Pd3BiSbTe2 in P3m1 was studied in r²SCAN+rVV10, where its heat of formation equals -0.4 eV/atom.
The (110) surface of LaReB4 in Pbam was studied in r²SCAN+rVV10, where its E_surf equals 2.4 J/m2.